Ir(100) with adsorbed CHCHCO | rev-vdW-DF2 | net Bader charge of the adsorbate: -0.47 e | work-function difference between the surface with and without the adsorbate, one adsorbate per 1.19 nm²: -0.09 eV | highest unscaled harmonic adsorbate frequency ω_max: 3035 cm^-1
Rh(acac)3 adsorbed on Rh(111) precovered with 11.4 Al per nm², 1.57 nm² cell, acac: acetylacetonate | rev-vdW-DF2 (remark: the surface itself rearranges; the layer has a lower arrangement that the search missed; the search may have missed a lower arrangement of the layer) | shortest adsorbate-to-substrate Rh–Al bond distance: 3.04 Å | shortest adsorbate-to-substrate C–Al bond distance: 2.06 Å | shortest adsorbate-to-substrate O–Al bond distance: 1.85 Å | longest C-C bond length in the adsorbate: 1.53 Å | max. Rh-O bond length (adsorbate): 2.20 Å | max. C-O bond length (adsorbate): 1.51 Å
pristine rutile SnO2(110), ligand transfer O* + COF2 → O-COF* + F*, which hands F to a top Sn atom (originally bonded to 5 O), cell area 1.29 nm² | rev-vdW-DF2//r2SCAN+rVV10 (remark: not checked against measurements; a barrierless path may exist; a higher saddle may lie on the way; sensitive to the slab's thickness; the saddle covers only a later part of the step; the saddle covers only part of the step) | activation barrier in the reverse direction: 1.56 eV
adsorbate-free RuAl(110), ordered monolayer of the amine C10H6F17N (R-NH2 → RNH2*, R = 1H,1H,2H,2H-perfluorodecyl) | optB88-vdW on rev-vdW-DF2 geometries (remark: this kind of calculation missed its lab check; r2SCAN+rVV10's magnetism here may be an artefact) | coverage Γ of lowest E per molecule (tested at 2.28, 2.66 and 3.19): 2.28 molecules/nm²
monolayer boron phosphide on a polar monolayer of α-In2Se3-type Ga2S3, 2×2 on √3×√3 cells, rotated by 30°, the polar layer strained to fit, the polar layer's dipole towards boron phosphide, which lies on its fourfold side | rev-vdW-DF2 (remark: not checked against measurements) | theoretical electronic band gap: 0.91 eV
HfSSe (S/Hf/Se, bottom to top) atop monolayer HfS2, AbC CaB stacking, anion positions in capital letters, lowest plane first, strained to remove the lattice mismatch | HSE06-D3(BJ) on r2SCAN+rVV10 geometries (remark: not checked against measurements) | potential step (top vacuum minus bottom vacuum): -29.6 mV
thermal ALD of Ni on Ni(111) from Ni(Me-amd)2, then O3, doses: 10 Pa for 2 s then 100 Pa for 10 s, with 5 s purges, Me-amd: N,N'-dimethylacetamidinate | a mean-field microkinetic model on r2SCAN+rVV10//rev-vdW-DF2 (worse than guessing on published processes) (remark: this model missed its lab check; the growth of metal is probably false, as such processes give oxides; the model has no sink for the precursor's carbon, so any that stays limits growth; saturation is unsure, as dense layers rebuild the surface; no growth of Ni, with solid C favoured; that may be false, as this functional puts deposition too far uphill) | net per-cycle Ni growth at 200 °C: 0.00 atoms/nm²
amorphous In-Ga-Zn oxide (In:Ga:Zn = 5:1:6), O atom (bonded to 1 In, 1 Ga and 2 Zn; 2.96 Å from the defect) at interstitial H (charge -1; as H on metal; nearest metals In at 1.8 Å, Ga at 2.2 Å, Zn at 2.6 Å, Zn at 2.7 Å and Ga at 2.9 Å) | HSE06 on r2SCAN geometries (remark: such values missed their lab check; a learned potential made the glass; usually not the lowest form at this charge) | C_Q(¹⁷O): 2.15 MHz
α-cristobalite SiO2(101) surface with 4.9 single silanol groups per nm², band of the bend of OH bonded to Si (mixed with the Si-O stretch of OH bonded to Si; the higher in wavenumber of 2 such; one mode per cell) at the reacting site before the step O-HfCl3* + HCOOH → O-HfCl2(O2CH)* + HCl (earlier: HfCl4 binds at O-H and loses Cl as HCl), simulation cell of 1.6 nm² | DFT (PBEsol) (remark: not checked against measurements; rough, from few k-points) | IR band intensity per simulation cell (sum over both field directions parallel to the surface): 93 km/mol
AlN (aluminium nitride) [P63mc], substitutional Co on the Al site at a pure-edge threading dislocation (b = a), Burgers vector 1/3⟨11-20⟩, line along [0001], glide plane (1-100), core structure: 4 ring, one defect per 10.0 Å of line | dielectric-dependent r2SCAN hybrid on r2SCAN geometries (remark: the same calculation in r2SCAN missed its lab check in Si; the clean core has a lower form, which was corrected for) | segregation energy to the dislocation for charge state -1, sign chosen so that positive means attraction: 1.33 eV
Na+Y co-substituted rocksalt ZnO (cation-site fractions: 16.7% Na, 16.7% Y), zero stress, one Zn32Na8Y8O48 special quasirandom structure (SQS) | DFT-LDA (remark: the same calculation in r2SCAN+rVV10 missed its lab check) | ΔE relative to wurtzite: -3.3 meV per formula unit
baddeleyite (zirconium(IV) oxide), point defect Ir_Zr, charge +2, spin 3/2, about C1 symmetry, nucleus: O with 1 Ir at 1.87 Å and 2 Zr at 2.34 to 2.40 Å, 1.87 Å from the atom with the most spin | DD-PBE0 on HSE06 geometries | isotropic part of the ¹⁷O hyperfine tensor: -9.70 MHz | ¹⁷O anisotropic hfi parameter (A∥ − a)/2: 11.0 MHz | oxygen-17 quadrupole coupling constant (QCC): -4.78 MHz | integrated spin magnetization in the atom's Voronoi volume: 0.398 electrons
fourth intermediate in the aqueous cleavage of the Si-N bond of Si(NH2)2(OH)-NHSiH3 (a cluster model of silicon nitride) by water, 6 further explicit waters, in pure water, associative path; at this point: adduct | ωB97M-V/SMD//B3LYP-D4 | Wiberg bond index (WBI) for the Si-N bond to the departing group: 0.45 | IAO charge on the central Si atom: 1.77 e | partial charge on the leaving nitrogen from intrinsic atomic orbital analysis: -0.93 e
ZnTe [F-43m], interstitial H, net spin 1 μB at charge 0 and 0 μB at charge -1 | HSE06 hybrid DFT (remark: one charge is never the lowest (negative U)) | (0/-) thermodynamic transition level above the valence band edge: 0.68 eV | (0/-) thermodynamic transition level below the conduction band edge: 1.56 eV
the reaction Al(CH3CH(CH2)CH3)(EtCp)* → Al(CH3CH(CH2)CH3)* + (EtCp)* on Al-terminated NiAl(100) | harmonic transition-state theory on rev-vdW-DF2 (remark: this method missed its lab check on barriers; an adsorbate's ring lies on the surface, and has nearly left its metal; no saddle, as the path falls straight to the products) | log₁₀ of the forward rate constant k_f (s⁻¹) at 200 °C: 10.9 | log₁₀ of the forward rate constant k_f (s⁻¹) at 300 °C: 11.3 | log₁₀ of the forward rate constant k_f (s⁻¹) at 400 °C: 11.6
monoclinic hafnium(IV) oxide, nearest-neighbor Sc_Hf–C_O pair, charge +2, spin 1/2, on the O site with 3 Hf at a mean 2.08 Å, about C1 symmetry, nucleus: O with 4 Hf at 2.11 to 2.29 Å, 2.54 Å from the atom with the most spin | r2SCAN on HSE06 geometries (remark: in a test radical the isotropic part was over 25% off the all-electron value) | isotropic part of the ¹⁷O hyperfine tensor: -12.9 MHz | ¹⁷O anisotropic hfi parameter (A∥ − a)/2: -3.07 MHz